First-principles data

When the Ru2B3(10-10) surface in P63/mmc (7.5 Å thick film) is calculated with r2SCAN+D3(BJ)-ATM, the work function is 5.03 eV.

We ran GGA-PBEsol on the hexagonal tungsten mononitride(11-20) surface in P-6m2 (5.7 Å thick film) and found that its work function is 4.50 eV. Experiment gives WN (phase not stated) a work function of 5 eV (capacitor top electrode material).

We ran GGA-PBEsol on the C54 titanium disilicide(0 0 1) surface (6.4 Å thick film) and found that its work function is 3.83 eV. As measured, TiSi2 (Fddd) has a work function of 3.95 eV.

We ran GGA-PBE on a (0 0 1) slab of manganese selenide (MnSe) in Fm-3m (7.9 Å thick film) (remark: not the ground state) and found that its work function is 4.16 eV.

We ran GGA-PBE on the In2GaAsSb2(0 1 0) surface in Imm2 (20.2 Å thick film) and found that its work function is 4.49 eV.

We ran r²SCAN on the WMo2(1 0 0) surface in Fmmm (7.8 Å thick film) and found that its work function is 4.11 eV.

When a (001) film of Ta (about 13 Å thick) is calculated with GGA-PBE, the work function is 3.84 eV.

We ran r²SCAN on the LaRh2As2(1 0 0) surface in P4/nmm (8.7 Å thick film) and found that its work function is 3.97 eV.

When the D023 zirconium trialuminide(1 0 0) surface in I4/mmm (8.0 Å thick film) is calculated with r2SCAN+D3(BJ), the work function is 4.30 eV. In the lab, ZrAl3 (phase not stated) shows a work function of 3.31 eV (1400 K, approximate).

When a freestanding sheet of WTeSe in Pm (3 ML) is calculated with GGA-PBE (remark: doubtful), the work function is 4.51 eV.

We ran GGA-PBE on the TiVO4(0 1 0) surface in Cmmm (13.2 Å thick film) and found that its work function is 5.44 eV.

When the Ti2HfCN2(10-10) surface in P-3m1 (10.6 Å thick film) is calculated with LDA, the work function is 4.20 eV.

We ran GGA-PBEsol on the CoAgIr(1 0 0) surface in Imm2 (5.4 Å thick film) and found that its work function is 4.46 eV.

We ran optB86b-vdW on the (100) surface of CoPtGeSi in P21 (4.8 Å film) and found that its work function is 4.97 eV.

When a freestanding sheet of HfTiS2Se2 in Pm (1-layer-thick film) is calculated with PBE+D3(BJ), the work function is 5.38 eV.

We ran GGA-PBE on the neutral Se_Sb defect (site 1 of 2) in a sheet of GeSb2SeTe3 (cell size N_atoms = 28) (remark: doubtful) and found that its work function is 4.86 eV.

We ran GGA-PBE on a (110) film of TiO2 (about 13 Å thick, with S for the outermost O) (remark: doubtful) and found that its work function is 5.67 eV.

When the (0001) surface of 4H-Au in P63/mmc (11.9 Å film) is calculated with GGA-PBEsol, the work function is 5.35 eV. As measured, Au (Fm-3m) has a work function of 5.3 eV (approximate).

When a film, in (110) orientation, of MgTaN2 (parent-cubic {100} orientation, with a thickness of about 9 Å) is calculated with GGA-PBEsol (remark: doubtful), the work function is 2.79 eV.

When the (001) surface of ReCoSi2 in P21 (14.0 Å film) is calculated with GGA-PBE, the work function is 4.37 eV.

We ran r2SCAN+rVV10 on the (110) surface of LiRh2As in Fm-3m (10.3 Å film) and found that its work function is 4.13 eV.

We ran GGA-PBE on a (10-10) film of PtSb (about 11 Å thick, with Pb for the outermost Sb) and found that its work function is 3.85 eV.

We ran GGA-PBEsol on the rock salt scandium phosphide(0 0 1) surface in Fm-3m (15.8 Å thick film) and found that its work function is 4.53 eV.

When a (10-10) slab of copper(II) selenide (CuSe) in P63/mmc (13.4 Å thick film) is calculated with GGA-PBE, the work function is 5.43 eV.